r²SCAN predicts that GdAuO3 in Pbcm has a largest local moment of 6.87 μ_B, a magnetisation μ0M of 0.00 T and a magnetic energy difference ΔE = E_other − EFM (lowest-energy other order) of -1 meV per magnetic atom.

r²SCAN gives Sc27GeN24 in P4mm a Wulff-averaged surface energy of 0.95 J/m2, a dominant facet family's share of the equilibrium crystal shape (ECS) area of 52 %, an equilibrium crystal shape (ECS) flatness of 2.15, an elongation of the equilibrium crystal shape of 1, a sphericity Ψ of the equilibrium particle shape of 0.75 and an E_form (5 nm NP) of -1.901 eV/atom.

r²SCAN predicts that Mg4Ir7As6 in Im-3m has a formation enthalpy of -0.5 eV/atom.

HSE predicts that KCuSc2S4 in Cmcm has a total magnetic moment per atom of 0.0 μ_B/atom.

HSE gives KHfON in P4/nmm a computed direct gap Eg^dir of 3.35 eV.

r2SCAN+U gives Mg3Mn3V4O16 in R32 an elastic shear modulus of 57 GPa and a Young's modulus E of 145 GPa.

HSE gives Nb3Sb2Te5 in Pn-3m a computed direct gap Eg^dir of 1.31 eV.

r2SCAN+rVV10 gives RbNbOBr4 in C2 a B0 of 17 GPa.